Simulation summary

Cr$_{3}$TiC$_{2}$N$_{2}$ [No. 12] was studied in PET-OMat-S (machine-learned potential), where its formation energy from the elements equals -0.44 eV/atom.
VCr$_{5}$ intermetallic [No. 65] was studied in rev-vdW-DF2 (remark: doubtful: it includes the strain energy of another functional's geometry), where its formation energy from the elements equals -0.04 eV/atom.
Within HSE06, FeRh$_{2}$Al$_{3}$ intermetallic [No. 123] (remark: doubtful: it includes the strain energy of another functional's geometry) is found to have a formation energy from the elements of -0.89 eV/atom.
Within PBEsol, strontium magnesium tin germanide (SrMg$_{2}$SnGe) [No. 107] is found to have a formation energy from the elements of -0.47 eV/atom.
Pb$_{8}$Si$_{7}$C [No. 160] was studied in PET-OMat-S (machine-learned potential), where its formation energy from the elements equals 0.59 eV/atom.
Au$_{2}$AgAsS$_{4}$ [No. 31] was studied in r2SCAN, where its formation energy from the elements equals -0.05 eV/atom.
Within optB88-vdW, Sn$_{6}$S$_{2}$SeTe$_{3}$ [No. 12] (remark: doubtful: it includes the strain energy of another functional's geometry) is found to have a formation energy from the elements of -0.46 eV/atom.
InAlBaPo$_{4}$ [No. 93] was studied in r2SCAN, where its formation energy from the elements equals -0.79 eV/atom.
Within HSE06, sodium mercury gallium sulfide (NaHg$_{2}$GaS$_{4}$) [No. 121] is found to have a formation energy from the elements of -0.63 eV/atom.
Within r2SCAN, WMoRuCu [Pmm2] is found to have a formation energy from the elements of 0.19 eV/atom.
Within r2SCAN, Fe7Pt [Cmmm] (remark: doubtful: it includes the strain energy of another functional's geometry) is found to have a formation energy from the elements of 0.01 eV/atom.
Within r2SCAN, HfGe$_{2}$SiO$_{8}$ [No. 71] is found to have a formation energy from the elements of -2.53 eV/atom.
Sn5Ge3Si2 [Imm2] was studied in MS0 (remark: doubtful: it includes the strain energy of another functional's geometry), where its formation energy from the elements equals 0.14 eV/atom.
Within MACE-MPA-0 (machine-learned potential), PdPt2CoGe2 [P-6m2] is found to have a formation energy from the elements of -0.24 eV/atom.
Within N12, PbGeSeO6 [P312] is found to have a formation energy from the elements of -1.13 eV/atom.
CoPd$_{2}$Ni$_{9}$ intermetallic [No. 123] was studied in r2SCAN (remark: doubtful: it includes the strain energy of another functional's geometry), where its formation energy from the elements equals 0.02 eV/atom.
NbHfBaNaO$_{6}$ [No. 216] was studied in PBEsol, where its formation energy from the elements equals -2.98 eV/atom.
thallium plutonium chloride (Tl$_{2}$PuCl$_{6}$) [No. 164] was studied in r2SCAN, where its formation energy from the elements equals -1.73 eV/atom.
Within AM05, stannite SnCdCu$_{2}$Se$_{4}$ is found to have a formation energy from the elements of -0.26 eV/atom.
Within MS2, NaAu3HfTe4 [P-43m] is found to have a formation energy from the elements of -0.44 eV/atom.
Within r2SCAN, Y$_{2}$AsSb [No. 187] is found to have a formation energy from the elements of -1.54 eV/atom.
Within r2SCAN, Ga$_{2}$SeTe$_{2}$ [No. 44] is found to have a formation energy from the elements of -0.49 eV/atom.
Within WC, Fe4PtAl5 [P4/mmm] (remark: doubtful: it includes the strain energy of another functional's geometry) is found to have a formation energy from the elements of -0.49 eV/atom.
Y$_{2}$OS$_{2}$ [No. 14] was studied in HSE06, where its formation energy from the elements equals -2.87 eV/atom.